DFT results

amorphous HfO₂ surface with an OH density of 6.7 nm⁻², tricarbonyl(trimethylenemethane)ruthenium adsorbed on a full inhibitor layer of bis(dimethylamino)dimethylsilane (bound by SiMe2(NMe2)2 + H* → SiC4H12N* + C2H7N; 1.7 per nm²), surface cell area 1.19 nm², p = 10 Pa by transition-state theory on ωB97M-V//r2SCAN+rVV10 (remark: not checked against measurements; one patch of a glass that a learned potential made; with estimated vibrations) -> log10 of the equilibrium fractional coverage by the intact molecule at 250 °C, ignoring reactions -8.4
amorphous Al₂O₃ surface with an OH density of 7.2 nm⁻², dicarbonyl(methylcyclopentadienyl)(nitrosyl)molybdenum adsorbed on a full inhibitor layer of aniline (bound by aniline + OH* → C6H6N* + H2O; 4.5 per nm²), less one molecule per cell,, surface cell area 1.11 nm², p = 10 Pa by transition-state theory on optB88-vdW//r2SCAN+rVV10 (remark: not checked against measurements; one patch of a glass that a learned potential made; the slab has a lower form; with estimated vibrations) -> log10 of the equilibrium fractional coverage by the intact molecule at 250 °C, ignoring reactions -6.9
bare Ru(0001) surface, benzotriazole adsorbed, surface cell area 1.01 nm², p = 10 Pa by transition-state theory on rev-vdW-DF2//r2SCAN+rVV10 (remark: this method missed its lab check on desorption) -> log10 of the equilibrium fractional coverage by the intact molecule at 250 °C, ignoring reactions 0.0
a-Si₃N₄ surface bearing 4.3 NH₂ groups and 4.3 NH groups per nm², H2O adsorbed on a full inhibitor layer of pivalic acid (bound by tBuCOOH + NH2* → C5H9O2* + NH3; 3.4 per nm²), surface cell area 1.16 nm², p = 10 Pa by transition-state theory on ωB97M-V//r2SCAN+rVV10 (remark: r2SCAN+rVV10 missed its lab check on layers' densities and losses; one patch of a glass that a learned potential made; the slab has a lower form) -> log10 of the equilibrium fractional coverage by the intact molecule at 250 °C, ignoring reactions -8.5
amorphous SiO₂ surface with an OH density of 4.1 nm⁻², dicarbonyl(methylcyclopentadienyl)(nitrosyl)molybdenum adsorbed, surface cell area 1.45 nm², p = 10 Pa by transition-state theory on rev-vdW-DF2//r2SCAN+rVV10 (remark: not checked against measurements; one patch of a glass that a learned potential made; the slab has a lower form) -> log10 of the equilibrium fractional coverage by the intact molecule at 250 °C, ignoring reactions -6.1
bare W(110) surface, Si2Cl6 adsorbed on a full inhibitor layer of butanethiol (bound by BuSH → C4H9* + S* + ½ H2; 2.7 per nm²), less one molecule per cell,, surface cell area 1.48 nm², p = 10 Pa by transition-state theory on optB88-vdW//r2SCAN+rVV10 (remark: not checked against measurements; with estimated vibrations) -> log10 of the equilibrium fractional coverage by the intact molecule at 400 °C, ignoring reactions -8.6
bare (100) face of TiN, MoCl5 adsorbed on a full inhibitor layer of 3-hexyne (bound by hexyne → C6H9* + ½ H2; 2.8 per nm²), less one molecule per cell,, surface cell area 1.78 nm², p = 10 Pa by transition-state theory on rev-vdW-DF2//r2SCAN+rVV10 (remark: not checked against measurements; its electronic state is in doubt; with estimated vibrations) -> log10 of the equilibrium fractional coverage by the intact molecule at 400 °C, ignoring reactions 0.0
bare Mo(110) surface, bis(ethylcyclopentadienyl)ruthenium adsorbed on a full inhibitor layer of aniline (bound by aniline → C6H6N* + ½ H2; 2.6 per nm²), surface cell area 1.54 nm², p = 10 Pa by transition-state theory on rev-vdW-DF2//r2SCAN+rVV10 (remark: not checked against measurements; with estimated vibrations) -> log10 of the equilibrium fractional coverage by the intact molecule at 250 °C, ignoring reactions -8.6
bare Cu(111) surface, aniline adsorbed, surface cell area 0.88 nm², p = 10 Pa by transition-state theory on r2SCAN+rVV10 -> log10 of the equilibrium fractional coverage by the intact molecule at 250 °C, ignoring reactions -2.4